Simulation summary

DFT (PBEsol) predicts that KRb2F3 [I4/mmm] (remark: without LO-TO splitting) has a top optical phonon of 252 cm⁻¹.
DFT (PBEsol) gives MoRu3Si4 [R3] (remark: without LO-TO splitting) a top optical phonon of 435 cm⁻¹.